First-principles data

* parallel bilayer of BN midway between Ab Bc and Ab Ca stacking, at -1% biaxial strain, sites lettered from the bottom, anions in capitals: HSE06-D3(BJ) on r2SCAN+rVV10 geometries (remark: not checked against measurements; sensitive to the layer spacing, which this method didn't relax) energy relative to Ab Bc stacking 3.40 meV per unit cell